First-principles data

* h-iron(II,III) oxide (Cmcm): r2SCAN+U electron mass (along b) 7.2 m_e, electron mass (along a) 16 m_e, electron mass (along c) 22 m_e
* ordered BiSeI0.5Cl0.5 (P3m1): r2SCAN+rVV10 electron mass (in the ab plane) 0.27 m_e, electron mass (along c) 20 m_e